Computed values

DFT-PBE predicts that YInSc5N7 (Cm) (remark: doubtful: it includes the strain energy of another functional's geometry) has a mixing enthalpy with respect to C2/m Y2Sc5N7 and C2/m In2Sc5N7 of 2.077 meV/atom.